| compound | symmetry | case | theory | remark | result |
|---|---|---|---|---|---|
| palladium silicide (Pd2Si) | P4/nmm | - | DFT (r2SCAN) | - | ρ0λ along c 36.99 10⁻¹⁶ Ω m² |
| Ta2Au2In | I4/mmm | cell parameters taken from Ta2Rh2In | DFT (r2SCAN) | - | ρ0λ along c 15.98 10⁻¹⁶ Ω m² |
| Sc2HfAu2 | P-3m1 | - | DFT (r2SCAN) | - | ρ0λ along c 31.14 10⁻¹⁶ Ω m² |
| Ca2Rh3Al | R-3m | - | DFT (r2SCAN) | - | ρ0λ along c 16.27 10⁻¹⁶ Ω m² |
| LaTiNi2Ge2 | P-3m1 | - | DFT (r2SCAN) | - | ρ0λ along c 17.22 10⁻¹⁶ Ω m² |
| Cu2GaGe3 | P-4m2 | - | DFT (PBEsol) | - | ρ0λ along c 9.312 10⁻¹⁶ Ω m² |
| ZrZnAl2 | P4/mmm | - | DFT (PBEsol) | - | ρ0λ along c 13.86 10⁻¹⁶ Ω m² |
| Mg4IrCu | I422 | - | BEEF-vdW | - | ρ0λ along c 50.87 10⁻¹⁶ Ω m² |
| Au2AgSn2 | P-3m1 | - | DFT (r2SCAN) | - | ρ0λ along c 11.12 10⁻¹⁶ Ω m² |
| LaCuGa2Al | I-4m2 | - | DFT (r2SCAN) | - | ρ0λ along c 23.76 10⁻¹⁶ Ω m² |
| Au4Cu | I4/mmm | - | DFT (r2SCAN) | - | ρ0λ along c 9.174 10⁻¹⁶ Ω m² |
| VMo | P4/nmm | 2/2 superlattice | DFT (r2SCAN) | - | ρ0λ along c 6.980 10⁻¹⁶ Ω m² |
| Y2Ni2Te | P-6m2 | - | DFT (PBEsol) | - | ρ0λ along c 25.95 10⁻¹⁶ Ω m²; νH 0.351; aggregate compressional wave velocity VP 4.344 km/s; S-wave velocity of the polycrystalline material 2.082 km/s; Debye temperature from elastic constants 250.8 K |
| TiRu2 | P-6m2 | on the lattice of MoRu2 | DFT (PBEsol) | - | ρ0λ along c 10.44 10⁻¹⁶ Ω m² |
| SrTaIr | P4/nmm | - | DFT (r2SCAN) | - | ρ0λ along c 120.7 10⁻¹⁶ Ω m² |
| Mg2CuSn | P4/mmm | cell parameters taken from Mg2AuSn | DFT (PBEsol) | - | ρ0λ along c 9.555 10⁻¹⁶ Ω m² |
| CaPt3B | P-6m2 | - | DFT (r2SCAN) | - | ρ0λ along c 25.91 10⁻¹⁶ Ω m² |
| SrGe2 | I41/amd | - | DFT (PBEsol) | - | ρ0λ along c 32.05 10⁻¹⁶ Ω m² |
| TiBC | P63/mmc | - | DFT (r2SCAN) | - | ρ0λ along c 5.927 10⁻¹⁶ Ω m² |
| AgCu3Ga2 | P3m1 | cell parameters taken from AgCu3Al2 | DFT (r2SCAN) | - | ρ0λ along c 9.938 10⁻¹⁶ Ω m² |
| SrAgGe3 | I4mm | - | DFT (PBEsol) | - | ρ0λ along c 73.42 10⁻¹⁶ Ω m² |
| ScRh3B2 | P6/mmm | on the lattice of YRh3B2 | DFT (r2SCAN) | - | ρ0λ along c 5.982 10⁻¹⁶ Ω m² |
| Hf2CoPdGe2 | P3m1 | - | DFT (r2SCAN) | doubtful: two programs disagree under PBEsol | ρ0λ along c 66.20 10⁻¹⁶ Ω m² |
| InSn | P4/mmm | - | optPBE-vdW | - | ρ0λ along c 9.892 10⁻¹⁶ Ω m² |